We ran DFT (LDA) on HfPd5 (Cmmm) (on the lattice of TiPd5) and found that its calculated E_gap is 0.00 eV.
We ran DFT-HSE06 on TaKO₃ (Pm3̄m, No. 221) (-2.4% uniaxial strain along [001]) and found that its calculated E_gap is 3.55 eV. Measurements on unstrained TaKO3 (perovskite, cubic, Pm-3m) find a band gap of 3.65 eV (77 K, second of two analyses, Faraday effect).
When NaAg3TiSe4 (P-43m) is calculated with DFT-HSE06, the calculated E_gap is 2.22 eV.
We ran DD-r2SCANH on AlGa₄As₅ (R3m, No. 160) (on the lattice of Ga4AlP5) and found that its calculated E_gap is 1.97 eV. In experiments on Al0.2Ga0.8As (alloy, F-43m), the band gap is 1.7 eV (film, host layers of quantum well solar cell).